DFT results

[RPBE//rev-vdW-DF2] adsorbed RuCl₂(CO)₃ splitting into adsorbed RuCl₂(CO)₂ and adsorbed CO on the Al-terminated (100) facet of RuAl, precovered with 5.6 CH₃ nm⁻², surface cell area 1.07 nm² (remark: the layer rearranges into a higher form than its reference, and a lower one may exist): activation energy (Ea) relative to the adsorbed reactant state = 1.15 eV